DFT results

Crystal, Space group, System, Functional, Lowest zone-centre optic mode frequency (negative when imaginary) [cm⁻¹]
Ag4Li2InGa, No. 65, on the lattice of Ag4Zn2InGa, HSE06, 43.03